Simulation summary

## monoclinic As4Ca2SrTl2 [C2/m]
HISS results
calculated electronic band gap: 0.67 eV

## TaIr7 [Fm-3m]
BEEF-vdW results
K0: 317 GPa

## tetragonal AuGaS2 [I-42d], on the lattice of AgGaS2
B1WC results
calculated electronic band gap: 0.88 eV

## tetragonal CoMo [P4/mmm], +1% biaxial strain in the (001) plane
TPSS results
average DOS within approximately ±0.2 eV of the Fermi level: 0.671 states/eV per atom
mean Fermi velocity ⟨vF⟩: 5.045 10⁵ m/s
total energy per atom referenced to zero strain: 3.653 meV per atom
avg. in-plane stress (+ = tension): 4.754 GPa

## monoclinic Al2As2Cs2S [C2/m], at 4 GPa
r2SCAN meta-GGA results
lowest zone-center optical phonon frequency (negative if imaginary): 61.85 1/cm

## rhombohedral Hg2Li2PSb [R3m]
r2SCAN meta-GGA results
volume: 22.0 Å3/atom

## orthorhombic ordered Cd0.25Hg0.75Te [Amm2]
DFT-LDA results
remark: without LO-TO splitting
ω_max(Γ): 153 1/cm

## hexagonal Au3Pt [P-6m2]
optPBE-vdW results
formation energy per atom: 0.02 eV per atom

## SrCaSb4 [P-1]
DFT (PBEsol) results
calculated density: 5.896 g/cc
average nearest-neighbour interatomic distance: 3.052 Å
unit-cell edge length a: 6.382 Å
lattice parameter b: 6.389 Å
unit-cell edge length c: 8.921 Å
average bond length from Sr to its 10 closest atoms: 3.402 Å

## tetragonal BeCdO2 [I-42d], at 6 GPa
r2SCAN+D3(BJ)-ATM results
volume: 9.9 Å3/atom

## rhombohedral Al3As3In4Sb4 [R3m]
HISS+SOC results
remark: doubtful: the gap is so narrow that the bands may be crossed or inverted
calculated smallest direct gap: 0.141 eV

## tetragonal Ag2PbS4Zn [I-42m], at 3 GPa
r2SCAN meta-GGA results
unit-cell edge length a: 5.487 Å
unit-cell edge length c: 12.01 Å
calculated density: 5.663 g/cc
average nearest-neighbour interatomic distance: 2.384 Å
mean distance d_avg of the 4 nearest atoms from the S site: 2.456 Å